DFT results

## H interstitial near the interfaces of a HfO₂/SiO₂/Si(110) gate stack, depth 0.6 Å in Si at interface 1 (top (110) Si face against SiO₂), bonded to 1 Si in charge state +1 and to 1 Si in charge state -1
HSE results
remark: one site in one model
net magnetic moment (spin only) in charge state +1: 0.00 μB
closest-neighbor bond length of the H atom, to Si, charge state +1: 1.536 Å
IAO partial charge on H (charge state +1): -0.14 e